{"compound": "VSn2", "system": "(0001) film, about 7 Å thick", "method": "r2SCAN", "magnetization M [μ_B/atom]": 0.95}
{"compound": "FePt5Zn4", "space_group": "P4/mmm", "system": "(110) surface, 6.0 Å film", "method": "HSE06", "magnetization M [μ_B/atom]": 0.39}
{"compound": "VGa3", "space_group": "I4/mmm", "system": "(100) surface, 3.7 Å film", "method": "HSE06", "magnetization M [μ_B/atom]": 0.72}
{"compound": "monoclinic zirconium chromium nitride Zr3Cr2N5(100)", "space_group": "No. 12", "system": "17.5 Å film", "method": "PBEsol", "magnetization M [μ_B/atom]": 0.47}
{"compound": "tetragonal Ti-Co compound Ti3Co2(110)", "space_group": "No. 123", "system": "8.3 Å film", "method": "r²SCAN+rVV10", "remark": "doubtful", "magnetization M [μ_B/atom]": 0.13}
{"compound": "rhombohedral Rh-Co compound Rh2Co5", "space_group": "No. 166", "method": "PBEsol", "magnetization M [μ_B/atom]": 1.35}
{"compound": "cerium silver germanide CeAgGe", "system": "slab model of the (11-20) surface, about 9 Å thick, with Nd for the outermost Ce", "method": "PBEsol", "remark": "doubtful", "magnetization M [μ_B/atom]": 0.67}
{"compound": "orthorhombic CrErO3", "method": "PBEsol", "magnetization M [μ_B/atom]": 1.12}
{"compound": "cubic manganese iron germanide Mn2FeGe(110)", "space_group": "No. 216", "system": "4.0 Å film", "method": "HISS", "magnetization M [μ_B/atom]": 2.76}
{"compound": "rhombohedral cesium rhenium fluoride CsReF6(11-20)", "space_group": "No. 148", "system": "12.1 Å film", "method": "r2SCAN", "magnetization M [μ_B/atom]": 0.25}
{"compound": "hexagonal Rh-Ni compound RhNi3(0001)", "space_group": "No. 194", "system": "4.1 Å film", "method": "r2SCAN", "magnetization M [μ_B/atom]": 0.88}
{"compound": "MnPd2Pt2Zn3", "space_group": "Pmmm", "method": "HSE06", "magnetization M [μ_B/atom]": 0.61}